## ScYInGa (space group P4mm), on the lattice of LaYInGa
PBEsol results
ρ_0λ within the basal plane: 15.23 10⁻¹⁶ Ω m²
bulk resistivity × MFP, c direction: 17.40 10⁻¹⁶ Ω m²